First-principles data

Calculations on an O atom (bonded to 1 In and 2 Ga; 3.01 Å from the defect) at an O vacancy holding one H (charge +1; as H on metal; the missing O was bonded to 2 In and 1 Ga; nearest metals Ga at 1.8 Å, In at 2.6 Å, In at 2.6 Å, Ga at 2.9 Å and In at 3.6 Å) in amorphous In-Ga oxide (In:Ga = 3:1) with LAK on r2SCAN geometries (remark: such values missed their lab check; a learned potential made the glass) yield a ¹⁷O QCC (C_Q) of 4.77 MHz.

With RPBE//rev-vdW-DF2, we obtain for the reaction CH2CNCH* + O* → CH2CNC* + OH* on Ir(111) (remark: not checked against measurements) a reaction energy for separately adsorbed reactants and products of 0.49 eV.

Calculations on gaseous Co(tBu-dad) (name: (1,4-di-tert-butyl-1,4-diazabutadiene)cobalt) with binary-encounter-Bethe (BEB) theory on Hartree-Fock orbitals with an ωB97M-V threshold (remark: not checked against measurements; its ionization threshold is unsure; Hartree-Fock's electronic state may differ from DFT's; a ground state's spin is unsure) yield a total electron-impact ionization cross section at 50 eV of 29.2 Å², a total electron-impact ionization cross section at 70 eV of 31.2 Å², a total electron-impact ionization cross section at 100 eV of 30.7 Å², a total electron-impact ionization cross section at 200 eV of 24.9 Å², a total electron-impact ionization cross section at 500 eV of 15.0 Å² and a total electron-impact ionization cross section at 1000 eV of 9.19 Å².

With DFT-r2SCAN, we obtain for nickel-doped Hf0.5Zr0.5O2, monoclinic P21/c polymorph, 6.25% cation-site substitution, 3.12% of O sites vacant as compensation (stress-free, one quasi-random Hf15Zr15Ni2O62 cell) (remark: not checked against measurements) a relative energy with respect to the ferroelectric Pca2_1 phase of -52.7 meV per formula unit.